DFT results

Compound, Symmetry, Method, Width of hyperbolic range [eV], Mean interband ε2 from 800 to 2500 nm
Ag₅Se₂F₂, No. 12, r2SCAN, 0.38, 7.9
Ca2Rh2As, C2/c, r2SCAN, 0.00, 28
V₂Ni₅Ir₂, No. 2, r2SCAN, 0.00, 70
Ca₂Pt₄SnSb₃, No. 115, r2SCAN, 0.00, 25
Ni3Al2, P4/mmm, r2SCAN, 0.00, 31
Hf₂ZrAuN, No. 123, r2SCAN, 0.00, 17
PaIrAl₅, No. 123, r2SCAN, 0.00, 24
La₂Au₄Ga₃Si, No. 115, r2SCAN, 0.00, 31
BaRhSnGe, No. 129, r2SCAN, 0.10, 18
Ni₆ZnAl, No. 123, r2SCAN, 0.00, 49
BaCa3Mg8, R3m, r2SCAN, 0.00, 41
CaCu9Ge4, I4/mcm, r2SCAN, 0.00, 45
Sr2Cu3InGa4, P-4m2, r2SCAN, 0.00, 33
LaZrNi8B2, P6/mmm, r2SCAN, 0.00, 52
Ca₃Zn₄Sn₂, No. 12, r2SCAN, 0.00, 25
hcp Tl, -, r2SCAN, 0.00, 33
La₂Ir₃ZnGe₄, No. 115, r2SCAN, 0.00, 38
PdBiSb, P4/nmm, r2SCAN+rVV10, 0.00, 64
La2Ir3AuSi4, P-4m2, r2SCAN, 0.00, 40
Mg6Pd10Ag, P-31m, r2SCAN, 0.00, 34
Sc₂MgGa₉, No. 123, r2SCAN, 0.00, 59
Y₆PtCu₅, No. 65, r2SCAN, 0.00, 30
TiTaPdPt, No. 99, r2SCAN, 0.00, 39
Mg2ZnAl, Amm2, r2SCAN, 0.00, 40
Ba₂PtBi₆, No. 164, r2SCAN+rVV10, 0.00, 47
NbPd₆Ag, No. 123, r2SCAN, 0.00, 27
BaAuGa₃, No. 63, r2SCAN, 0.00, 33
Sr₂CaGeN, No. 123, r2SCAN+rVV10, 0.00, 9.6
In₄SnBi₄, No. 87, r2SCAN+rVV10, 0.00, 80
LaAu5Ga2Sn, P4/mmm, r2SCAN, 0.00, 36
ScMg₂Ir, No. 63, r2SCAN, 0.00, 29
Sr2YPd4Ge3, P-4m2, r2SCAN, 0.00, 32